Simulation summary

We ran r2SCAN+rVV10 on rhombohedral cesium sodium iridium fluoride (Cs2NaIrF6) (No. 166) and found that its density is 5.82 g/cm³, its energy above competing phases is 8 meV/atom and its cohesive energy is 4.14 eV/atom.

When orthorhombic ScHf2B2O (No. 65) is calculated with PBE, the net moment is 0.00 μB per atom.

In experiments on MgTe (phase not stated), the formation enthalpy is -50 kcal/mol (298 K). When NiAs-type MgTe (P63/mmc) is calculated with PBE, the energy of formation is -0.83 eV per atom.

We ran DFT (HSE06) on tetragonal silver iron sulfide (No. 122) and found that its band gap of the HSE06 run from which G0W0 starts is 1.87 eV.

We ran r2SCAN on elpasolite Cs2NaLuBr6 (Fm-3m) and found that its net moment is 0.00 μB per atom.

We ran HSE06 on orthorhombic cesium thorium telluride (CsTh2Te6) (No. 38) and found that its energy of formation is -1.31 eV per atom.

When ErCl3 (C2/m) is measured, the formation enthalpy is -970 kJ/mol (298 K). When orthorhombic erbium chloride (No. 63) is calculated with vdW-DF3-opt2, the energy of formation is -2.50 eV per atom.

When DyPdPtIn (P4/nmm) is calculated with PBE (remark: 4f moments left out), the net moment is 0.00 μB per atom.

We ran HSE06 on tetragonal KSb4F13 (No. 87) and found that its calculated least direct gap is 6.16 eV.

When monoclinic BaAl2Se2S2 (No. 5) is calculated with HSE06, the density is 3.56 g/cm³ and the energy above competing phases is 16 meV/atom.

When KNaPdC2 (P21/m) is calculated with r2SCAN, the shear modulus is 18 GPa and the Young's modulus is 48 GPa.

When K2PtP2 (Cmcm) is calculated with r2SCAN, the density is 4.21 g/cm³, the energy above competing phases is 20 meV/atom and the cohesive energy is 3.49 eV/atom.